First-principles data

Crystal  Space group  Case  Theory  Defect's formation energy in mid-gap, under the growth that favours it [eV]
CaGeN2  I-42d  Na on Ca's site  the study of a defect (r2SCAN, against HSE06's band edges, with one trapped carrier's self-interaction removed)  0.41
AgCu3I4  I-42m  interstitial H  the study of a defect (r2SCAN, against HSE06's band edges)  1.37
Ga3Si4S3  P-3m1  interstitial H  the study of a defect (r2SCAN+rVV10, against HSE06's band edges)  1.65
BP  P42/mnm  interstitial H  the study of a defect (r2SCAN, against HSE06's band edges, with one trapped carrier's self-interaction removed)  2.56